Simulation summary

Q: What does BLYP give for GeHf3SiTa [Aem2]?
A: The electronic density of states near the Fermi level (within about 0.4 eV) is 0.428 states/eV per atom.